Calculated properties

Ti4FeZn3 (space group P4/mmm); r²SCAN; average QTAIM atomic volume of Ti 11.5 Å3; average QTAIM atomic volume of Fe 17.2 Å3; average QTAIM atomic volume of Zn 18.7 Å3